First-principles data

Crystal; Symmetry; Case; Theory; Remark; Electron affinity χ [eV]
MgSbSe2Br; -; (110) film, about 11 Å thick (on the ordered crystal's own axes), with Cl for the outermost Br; WC; -; 4.17
RbLiSnCl6; P312; (11-20) surface, 13.0 Å film; HSE06; -; 4.53
beta-potassium tetrahydridoborate; -; (100) surface plane, 9.3 Å film; PBEsol; -; 1.06
TaWReS6; Cm; sheet, 3 layers; r2SCAN; doubtful; 4.52
Ca2PbI6; P-31m; sheet, 2 layers; r²SCAN+D3(BJ); -; 2.82
plumbic oxide; C2/m; (100) surface plane, 7.8 Å film; HISS; -; 7.26
CeTeCl; P4/nmm; (100) surface plane, 4.4 Å film; PBEsol; -; 4.38
Si2Se; -; Vac_Si^{0} defect (next to 4 Si) in a sheet, 24-atom cell; r2SCAN; doubtful; 4.70
In4GaAs3Sb2; R3m; (11-20) surface plane, 8.7 Å film; r2SCAN; -; 3.94
YScAl2N4; R3m; (11-20) surface plane, 7.8 Å film; HSE06; -; 1.95
Mg2Cd3Se2Te3; I-4m2; (100) surface plane, 4.5 Å film; optPBE-vdW; -; 4.01
VNbO4; P2/c; (001) surface plane, 5.0 Å film; r2SCAN; -; 4.67